Q: What does r²SCAN give for α-Zn3(PO4)2 (C2/c) (at 600 K)?
A: The lattice thermal conductivity (a) is 1.4 W/(m K), the lattice thermal conductivity (b) is 1.3 W/(m K) and the lattice thermal conductivity (c) is 1.1 W/(m K).

Task: estimate the r²SCAN+U result for Cr₂O₄Si (Fddd) (at 600 K).
Answer: frequency below which heat is carried (50%) 91 cm-1 and frequency below which heat is carried (90%) 224 cm-1

Q: What does PBEsol on HSE06 bands give for electrons in CuAu-ordered Ga2AsP (P-4m2)?
A: The drift mobility at 300 K (a) is 390 cm²/(V s) and the drift mobility at 300 K (c) is 690 cm²/(V s).

Q: What does r²SCAN give for Zr2Ni2InSb (I-42d)?
A: The elastic constant (C11) is 251 GPa, the elastic constant (C12) is 69.1 GPa, the elastic constant (C13) is 70.1 GPa, the elastic constant (C33) is 246 GPa, the elastic constant (C44) is 69.8 GPa and the elastic constant (C66) is 70.3 GPa.